| Compound | Symmetry | Case | Theory | Remark | Result |
|---|---|---|---|---|---|
| methylated amorphous SiO2 with 2.8 Si-CH3/nm² and 1.4 OH/nm² (model of SiOCH) | - | reaction [C2H3O2]* + Ru(dmbd)(CO)3 → [C2H3O2]Ru(dmbd)(CO)2* + CO (Ru(dmbd)(CO)3 = tricarbonyl(2,3-dimethylbutadiene)ruthenium) at a full inhibitor layer of acetic acid (bound by AcOH + OH* → C2H3O2* + H2O; 0.7 per nm²), supercell area 1.45 nm², p_gas = 10 Pa | transition-state theory on optB88-vdW//r2SCAN+rVV10 | not checked against measurements; from a constrained structure, not a true saddle; one patch of a glass that a learned potential made; the slab may have a lower form; with estimated vibrations | log10 of the rate constant of the reaction from the adsorbed state in s⁻¹ (250 °C) -5.7 |
| CH3CHCH2* on CH3C-precovered Rh(111), 4.0 CH3C nm⁻² | - | supercell area of 1.01 nm² | RPBE//rev-vdW-DF2 | the same calculation in rev-vdW-DF2 missed its lab check on clean surfaces | adsorption energy (negative if bound) 0.21 eV; change in adsorption energy from the clean surface (positive if weaker) 0.50 eV |
| Al7InN8 | Cm, no. 8 | Sb substituting for In (SbIn), atomically ordered alloy, each species in equilibrium with its pure elemental phase | rev-vdW-DF2 with HSE06 band edges | not checked against measurements | formation energy with Fermi level in mid gap 1.70 eV; most stable charge with Fermi level in mid gap 2 e |
| Si0.5Ge0.5(100)-(2×1), with one H on each dimer atom | - | reaction Ge-H* + Si2H6 → Ge-SiH3* + SiH4, 1.22 nm² cell | HSE06-D3(BJ)//r2SCAN+rVV10 | not checked against measurements; one random arrangement of the alloy | reaction energy (from the separated reactants to the adsorbed products) -0.75 eV; reaction energy (from the separated reactants to the separated products) -0.50 eV; desorption energy of the gaseous product 0.25 eV |
| surface reaction CH3N(CH3)CH2C(CH2)O* → CH3N(CH3)CHC(CH2)O* + H* on the Ni-terminated δ-Ni2Si(100) surface (axes b < a < c) | - | - | r2SCAN+rVV10//rev-vdW-DF2 | not checked against measurements | reaction energy (each species adsorbed separately) 0.44 eV |
| cleavage of hydrogen from surface-bound CH2, with CH and H both staying adsorbed, on Al3Ta(110) terminated by aluminum | - | - | optB88-vdW//rev-vdW-DF2 | the same calculation in rev-vdW-DF2 missed its lab check | activation barrier from the adsorbed reactant 0.97 eV |
| HfN | Fm-3m, no. 225 | vacancy-assisted W migration, substitutional on the Hf site, paired with a Hf vacancy, chemical potentials limited by the elemental phases or spontaneous vacancy formation, competing compounds neglected | RPBE on r2SCAN geometries | the same calculation in r2SCAN missed its lab check; diffusion in real samples may be far faster | activation energy of diffusion with equilibrium vacancies (Hf-rich) 4.56 eV; activation energy of diffusion with equilibrium vacancies (N-rich) 3.80 eV |
| amorphous hydrogenated silicon with 10 at.% hydrogen content (simulated as H12Si108) | - | one N2 molecule, bottleneck of one supercell, 11-atom Si ring, centered 1.91 Å from the nearest atom of the pristine host, shortest guest–host distance 2.22 Å for N···H | r2SCAN+rVV10 | a learned potential made the glass; bonds of the glass change; for the intact gas, which may also react with the glass; the gas is partly an ion, which semilocal DFT favours | length of the hop over the barrier 7.1 Å; largest net move of an atom of the glass in the hop over the barrier 1.9 Å; barrier of that single hop from its shallower side (at coarser settings) 0.90 eV; barrier of that single hop from its deeper side (at coarser settings) 4.01 eV |
| bare (010) surface of NiSi (space group Pnma, b < a and b < c) | - | C atom (in C3H5O; bonded to 3 H and C) of reacted EtCOOH (split into C3H5O (on Ni and Si) and OH (on Si)), coverage 0.89 × 10¹⁴ cm⁻² | PBEsol ΔSCF on r2SCAN+rVV10 geometries | its lab check passed, but had no case like this; the thin slab distorts; the surface is metastable, as it has a lower form; other products may be lower | core-level C 1s binding energy (from the Fermi level, calibrated to one measured line) 284.40 eV |
| c-Si | - | Se on a lattice site (SeSi), energetically preferred configuration in each charge state | hybrid DFT (HSE06) | - | change in formation energy at a hydrostatic volume change of -1.5% (charge +1, Fermi level at the valence band top) 48 meV; change in formation energy at a hydrostatic volume change of +1.5% (charge +1, Fermi level at the valence band top) -49 meV; change in formation energy at -2% biaxial strain in the (001) plane (charge +1, Fermi level at the valence band top) 146 meV; change in formation energy at +2% biaxial strain in the (001) plane (charge +1, Fermi level at the valence band top) 59 meV; change in formation energy at -1% strain under uniaxial stress along [110] (charge +1, Fermi level at the valence band top) 86 meV; change in formation energy at +1% strain under uniaxial stress along [110] (charge +1, Fermi level at the valence band top) 12 meV |
| clean Ir(111) | - | reaction H2 → H* + H* (dissociative adsorption), 1.02 nm² supercell | rev-vdW-DF2//r2SCAN+rVV10 | not checked against measurements | adsorption energy before reaction (negative if bound) -0.04 eV; reaction energy (from the separated reactants to the product) -0.72 eV; reaction energy (from the separated reactants to the product, at the best site found) -0.85 eV |
| amorphous InGaZnO4 cooled from the melt at 3 K/ps | - | Ga atom (bonded to 5 O; 3.98 Å from the defect) at interstitial H (charge -1; as H on metal; nearest metals Zn at 1.8 Å, In at 1.9 Å, Zn at 2.5 Å, In at 3.4 Å and Zn at 3.5 Å) | LAK on r2SCAN geometries | such values missed their lab check; a learned potential made the glass; usually not the lowest form at this charge; includes a lasting rearrangement of the glass | quadrupole coupling C_Q of ⁷¹Ga 13.2 MHz |